removal of H2O from gaseous SnCl4(OH2) to leave SnCl4 by PBE0-D3(BJ)//ωB97X-D3(BJ) (remark: not checked against measurements) -> ΔE_diss(0 K) 0.25 eV
gas-phase dissociation Hdmae → (CH3)2NCHCH2OH + H, parent molecule: 2-dimethylaminoethanol by PBE0-D3(BJ)//ωB97X-D3(BJ) (remark: not checked against measurements) -> ΔE_diss(0 K) 3.70 eV
gas-phase dissociation ZrCpF3 → ZrF3 + Cp by ωB97M-V//ωB97X-D3(BJ) (remark: not checked against measurements) -> ΔE_diss(0 K) 4.19 eV
splitting of a free AsI3 molecule into neutral AsI2 and I fragments by ωB97M-V//ωB97X-D3(BJ) (remark: not checked against measurements) -> ΔE_diss(0 K) 1.75 eV
gas-phase dissociation B(OMe)2 → B(OMe) + OCH3 by PBE0-D3(BJ)//ωB97X-D3(BJ) (remark: not checked against measurements) -> ΔE_diss(0 K) 3.72 eV
gas-phase dissociation 1,3-C4H6 → C2H3 + C2H3, parent molecule: 1,3-butadiene by B2GP-PLYP-D3(BJ)//ωB97X-D3(BJ) (remark: not checked against measurements) -> ΔE_diss(0 K) 4.93 eV
splitting of a free RuO2H molecule into neutral RuO2 and H fragments by r2SCAN-D4//ωB97X-D3(BJ) (remark: not checked against measurements) -> ΔE_diss(0 K) 3.06 eV
the gas-phase dissociation SnMe2F → SnMeF + CH3 by ωB97M-V//ωB97X-D3(BJ) (remark: not checked against measurements) -> ΔE_diss(0 K) 1.31 eV
the gas-phase dissociation Mo(CO)3(PF3) → Mo(CO)3 + PF3 by r2SCAN-D4//ωB97X-D3(BJ) (remark: not checked against measurements) -> ΔE_diss(0 K) 1.48 eV
gas-phase dissociation VO(OMe) → VO + OCH3 by ωB97M-V//ωB97X-D3(BJ) (remark: not checked against measurements) -> ΔE_diss(0 K) 4.02 eV
removal of NH2 from gaseous Zr(NH2)4 to leave Zr(NH2)3 by ωB97M-V//ωB97X-D3(BJ) (remark: not checked against measurements) -> ΔE_diss(0 K) 4.27 eV
gas-phase dissociation Ru(C6H6)(chd) → Ru(chd) + C6H6, chd: 1,3-cyclohexadiene by PBE0-D3(BJ)//ωB97X-D3(BJ) (remark: not checked against measurements) -> ΔE_diss(0 K) 3.04 eV
removal of NO from gaseous Co(CO)(NO)(PH3) to leave Co(CO)(PH3) by PBE0-D3(BJ)//ωB97X-D3(BJ) (remark: not checked against measurements; the double hybrid and the other functionals disagree) -> ΔE_diss(0 K) 1.94 eV
removal of NH2 from gaseous ZrCl(NH2) to leave ZrCl by CCSD(T)//ωB97X-D3(BJ) (remark: not checked against measurements; a ground state's spin is unsure) -> ΔE_diss(0 K) 4.59 eV
the gas-phase dissociation BH(OiPr) → B(OiPr) + H by B2GP-PLYP-D3(BJ)//ωB97X-D3(BJ) (remark: not checked against measurements) -> ΔE_diss(0 K) 2.38 eV
removal of CO from gaseous InCl3(CO) to leave InCl3 by PBE0-D3(BJ)//ωB97X-D3(BJ) (remark: not checked against measurements) -> ΔE_diss(0 K) 0.36 eV
splitting of a free Al(GeH3)Cl2 molecule into neutral Al(GeH3)Cl and Cl fragments by B2GP-PLYP-D3(BJ)//ωB97X-D3(BJ) (remark: not checked against measurements) -> ΔE_diss(0 K) 4.92 eV
gas-phase dissociation MoO(OMe)2 → MoO(OMe) + OCH3 by r2SCAN-D4//ωB97X-D3(BJ) (remark: not checked against measurements; a ground state's spin is unsure) -> ΔE_diss(0 K) 3.61 eV
gas-phase dissociation SiCl(OMe)3 → Si(OMe)3 + Cl by ωB97M-V//ωB97X-D3(BJ) (remark: not checked against measurements) -> ΔE_diss(0 K) 5.26 eV
splitting of a free HfF2(NH3) molecule into neutral HfF(NH3) and F fragments by CCSD(T)//ωB97X-D3(BJ) (remark: not checked against measurements; the spin-orbit correction may lower a closed shell slightly too much) -> ΔE_diss(0 K) 6.79 eV
splitting of a free AsH2(SiH3) molecule into neutral AsH(SiH3) and H fragments by r2SCAN-D4//ωB97X-D3(BJ) (remark: not checked against measurements) -> ΔE_diss(0 K) 3.03 eV
gas-phase dissociation InEt2Cl → InEt2 + Cl by CCSD(T)//ωB97X-D3(BJ) (remark: not checked against measurements) -> ΔE_diss(0 K) 4.35 eV
gas-phase dissociation TeMe(vinyl) → Te(vinyl) + CH3 by CCSD(T)//ωB97X-D3(BJ) (remark: not checked against measurements) -> ΔE_diss(0 K) 2.21 eV
gas-phase dissociation RhCp(NMe3) → Rh(NMe3) + Cp by r2SCAN-D4//ωB97X-D3(BJ) (remark: not checked against measurements) -> ΔE_diss(0 K) 3.55 eV